{"formula": "amorphous GeSeS (atomic ratio Ge:Se:S = 33:30:37)", "xc": "r2SCAN with HSE06's shift", "remark": "a learned potential made the glass; this method failed a lab check: Tauc gap, between like materials", "calculated Tauc gap [eV]": 1.877}
{"formula": "amorphous Zr16.2La8.5Hf7.4Al3.2O64.7", "xc": "r2SCAN with HSE06's shift", "remark": "a learned potential made the glass", "calculated Tauc gap [eV]": 5.329, "refractive index at 633 nm": 2.071}
{"formula": "amorphous Al22.6Te14.5O62.9", "xc": "r2SCAN with HSE06's shift", "remark": "a learned potential made the glass", "calculated Tauc gap [eV]": 3.928, "refractive index at 633 nm": 1.900}
{"formula": "amorphous Sr15.4Si13Al12.1O59.5", "xc": "r2SCAN with HSE06's shift", "remark": "a learned potential made the glass", "calculated Tauc gap [eV]": 5.719, "refractive index at 633 nm": 1.644}
{"formula": "amorphous Si20.1B18.5O48.5N12.9", "xc": "r2SCAN with HSE06's shift", "remark": "a learned potential made the glass", "calculated Tauc gap [eV]": 5.959, "refractive index at 633 nm": 1.542}
{"formula": "amorphous La21.8Hf15.2O63", "xc": "r2SCAN with HSE06's shift", "remark": "a learned potential made the glass", "calculated Tauc gap [eV]": 5.249, "refractive index at 633 nm": 2.066}
{"formula": "amorphous Ti54Nb40Hf6 oxide", "xc": "r2SCAN with HSE06's shift", "remark": "a learned potential made the glass", "calculated Tauc gap [eV]": 4.042, "refractive index at 633 nm": 2.322}
{"formula": "amorphous Zr54Hf46 oxynitride with 42% N", "xc": "r2SCAN with HSE06's shift", "remark": "a learned potential made the glass", "calculated Tauc gap [eV]": 3.195, "refractive index at 633 nm": 2.501}
{"formula": "amorphous Sn16.9Zn12W6.3O64.8", "xc": "r2SCAN with HSE06's shift", "remark": "a learned potential made the glass", "calculated Tauc gap [eV]": 3.239, "refractive index at 633 nm": 2.037}
{"formula": "amorphous Hf24.6La9.3Zr1.8O59.9N4.5", "xc": "r2SCAN with HSE06's shift", "remark": "a learned potential made the glass", "calculated Tauc gap [eV]": 4.549, "refractive index at 633 nm": 2.104}
{"formula": "amorphous Hf51La37Zr12 oxynitride with 46% N", "xc": "r2SCAN with HSE06's shift", "remark": "a learned potential made the glass", "calculated Tauc gap [eV]": 3.122, "refractive index at 633 nm": 2.419}
{"formula": "amorphous Si17.5B15.9Al6.4O44N16.3", "xc": "r2SCAN with HSE06's shift", "remark": "a learned potential made the glass", "calculated Tauc gap [eV]": 5.671, "refractive index at 633 nm": 1.635}
{"formula": "amorphous Ti43La31Ta21Nb5 oxide", "xc": "r2SCAN with HSE06's shift", "remark": "a learned potential made the glass", "calculated Tauc gap [eV]": 4.408, "refractive index at 633 nm": 2.185}
{"formula": "amorphous Zr20.1Nb10Zn2.3O67.6", "xc": "r2SCAN with HSE06's shift", "remark": "a learned potential made the glass", "calculated Tauc gap [eV]": 4.363, "refractive index at 633 nm": 2.211}
{"formula": "amorphous GeTeS (atomic ratio Ge:Te:S = 31:31:38)", "xc": "r2SCAN with HSE06's shift", "remark": "a learned potential made the glass; this method failed a lab check: Tauc gap, between like materials", "calculated Tauc gap [eV]": 0.968}
{"formula": "amorphous Si87B13 oxynitride with 31% N", "xc": "r2SCAN with HSE06's shift", "remark": "a learned potential made the glass", "calculated Tauc gap [eV]": 5.679, "refractive index at 633 nm": 1.625}
{"formula": "non-crystalline SiO2–TiO2 (88 mol% SiO2, 12 mol% TiO2)", "xc": "r2SCAN with HSE06's shift", "remark": "a learned potential made the glass", "calculated Tauc gap [eV]": 5.206, "refractive index at 633 nm": 1.538}
{"formula": "amorphous GaGeSe (atomic ratio Ga:Ge:Se = 7:35:58)", "xc": "r2SCAN with HSE06's shift", "remark": "a learned potential made the glass; this method failed a lab check: Tauc gap, between like materials", "calculated Tauc gap [eV]": 1.279}
{"formula": "amorphous InGaGeTe (atomic ratio In:Ga:Ge:Te = 17:14:17:52)", "xc": "r2SCAN with HSE06's shift", "remark": "a learned potential made the glass; this method failed a lab check: Tauc gap, between like materials", "calculated Tauc gap [eV]": 0.460}
{"formula": "amorphous Ge15Te46Se39", "xc": "r2SCAN with HSE06's shift", "remark": "a learned potential made the glass; this method failed a lab check: Tauc gap, between like materials", "calculated Tauc gap [eV]": 0.896}
{"formula": "amorphous Si21Al10.1K7.8O61.1", "xc": "r2SCAN with HSE06's shift", "remark": "a learned potential made the glass", "calculated Tauc gap [eV]": 6.356, "refractive index at 633 nm": 1.485}
{"formula": "amorphous GeAsSe (atomic ratio Ge:As:Se = 34:29:37)", "xc": "r2SCAN with HSE06's shift", "remark": "a learned potential made the glass; this method failed a lab check: Tauc gap, between like materials", "calculated Tauc gap [eV]": 0.894}
{"formula": "amorphous Si33Zr4.9O34.8N27.3", "xc": "r2SCAN with HSE06's shift", "remark": "a learned potential made the glass", "calculated Tauc gap [eV]": 3.804, "refractive index at 633 nm": 1.830}
{"formula": "amorphous Al61Si30Hf9 oxynitride with 49% N", "xc": "r2SCAN with HSE06's shift", "remark": "a learned potential made the glass", "calculated Tauc gap [eV]": 4.018, "refractive index at 633 nm": 1.913}